{"formula": "Ru(0001), with a quarter layer of O in hcp hollows (2×2)", "case": "surface Ru atom (bonded to O and 9 Ru, and to Ga of the adsorbate; 1.1 Å below the adsorbate-free surface's top heavy atom; one of 3 alike) beside reacted GaEt3 (split into C4H10Ga (on Ru) and C2H5 (on Ru)), coverage 0.99 per nm²", "xc": "PBEsol ΔSCF on r²SCAN+rVV10 geometries", "remark": "its lab check passed, but had no case like this; other products may be lower", "core-level Ru 3d5/2 binding energy (from the Fermi level, calibrated to one measured line) [eV]": 280.05, "core-level Ru 3d5/2 binding-energy shift (relative to the substrate's own line) [eV]": 0.05}